Simulation summary

Formula & Theory & Result \\
\hline
H adsorbed on the Si-terminated 3C-SiC(111) surface strained by +1% & VASP (HSE06) & ionization energy 6.40 eV; electron affinity 4.22 eV \\
C-polar (111) surface of zinc-blende SiC with NC at two-thirds of the sites and arsenic at the rest & our DFT code (r2SCAN) & ionization energy 9.81 eV; electron affinity 8.10 eV \\
Si(111) with mixed Cl/H/SiH3 termination (1/3 ML each) under −2% strain & VASP (HSE06) & ionization energy 5.16 eV; electron affinity 4.21 eV \\
Si-terminated 3C-SiC(111) covered with 1/3 ML each of H, OLi and SH at −0.5% strain & our DFT code (r2SCAN) & ionization energy 4.53 eV \\
Si(111) with mixed As/OH/Sb termination (1/3 ML each) under +1.4% strain & HSE06 & ionization energy 5.14 eV; electron affinity 4.11 eV \\
NC on the Si face of 3C-SiC(111) at −2.3% strain & our DFT code (r2SCAN) & ionization energy 10.2 eV; electron affinity 8.62 eV \\
diamond (111) terminated with ⅓ ML each of F, H and OLi under +3% strain & our DFT code (r2SCAN) & ionization energy 2.36 eV; electron affinity -1.83 eV \\
Si(111)–CN & VASP (HSE06) & ionization energy 9.40 eV; electron affinity 8.23 eV \\
Si(111) terminated with 2/3 ML CH3 and 1/3 ML SiH3 under +0.5% strain & our DFT code (r2SCAN) & ionization energy 4.35 eV \\
⅓ CCH + ⅓ H + ⅓ N on the C face of 3C-SiC(111) & HSE06 & ionization energy 5.64 eV; electron affinity 3.41 eV \\
CN adsorbed on the Si-terminated 3C-SiC(111) surface at a strain of +1% & VASP (HSE06) & ionization energy 11.2 eV; electron affinity 9.04 eV \\
Cl/Si(111) at −1% strain & VASP (HSE06) & ionization energy 6.02 eV; electron affinity 4.94 eV \\